First-principles data

When a sheet of BiSb₃Se₄Te₂ (space group Pm) (2-layer-thick film) is calculated with PBEsol+D3, the electron affinity χ is 4.7 eV.

When the (11-20) surface of TiClF (space group P63/mmc) (8.1 Å film) is calculated with PBEsol, the largest single-site spin moment (m_max) is 0.688 μ_B.

When SiGe3O8 (space group C2) is calculated with PBEsol, the ΔH_mix relative to SiO₂ (P41212) and GeO₂ (P41212) is 7.204 meV atom⁻¹.

We ran r²SCAN on a (110) film of ZrSiO₄ (approximately 9 Å thick, with Se on the outermost O sites) and found that its E_vac − E_VBM is 5.6 eV.

We ran PBEsol on AlInGa₂Sb₂As₂ (space group Pm) and found that its density ρ is 5.184 g/cc, its ⟨d_NN⟩ is 2.542 angstrom, its a is 6.992 angstrom, its cell length b is 4.217 angstrom, its lattice parameter c is 7.329 angstrom and its angle between the a and c axes of the conventional cell is 90.24 °.

We ran LDA on Bi2Sb2Te3Se3 (space group Pm) (remark: doubtful: it includes the strain energy of another functional's geometry) and found that its ΔH_mix relative to BiSbTe₃ (R3m) and BiSbSe₃ (R3m) is 16.63 meV atom⁻¹.

We ran PBE on SiC (space group P3m1) and found that its a is 3.098 angstrom and its lattice parameter c is 7.867 angstrom.

We ran rVV10 on a sheet of Ge₄NF₄Cl (space group Cm) (1-layer) (remark: doubtful) and found that its E_vac − E_VBM is 5.3 eV.